{"compound": "chalcopyrite MgGeAs2", "system": "wavelength: 670, thickness: 2500, diameter: 30, bias: 5, gap: HSE06, bands: semilocal, hole mobility: 130", "method": "HSE06, with r2SCAN's spin-orbit correction", "remark": "with an input set by hand", "computed energy gap of the photodiode's absorbing layer [eV]": 1.52}